r2SCAN+rVV10 gives the 180° domain wall on (31-40) in wurtzite BN (an IDB* with a kink every 3½ cells, whose step moves those kinks, at -4% biaxial strain across the polar axis) (remark: not checked against measurements; the path didn't fully converge) a Peierls energy barrier for one-step translation of the whole domain wall of 509.2 mJ/m² and an electric field at which the barrier to whole-wall motion vanishes at 0 K of 66 MV/cm.